{"compound": "Al4O4I3Br", "space_group": "Cm", "method": "HSE06+D3(BJ)", "frequency of the lowest Γ-point optical mode (negative values denote imaginary frequencies) [cm^-1]": -53.11}
{"compound": "LiMg2AlO4", "space_group": "I-42m", "method": "TASK", "remark": "doubtful", "harmonic mean of the directional hole effective masses [m_0]": 3.893}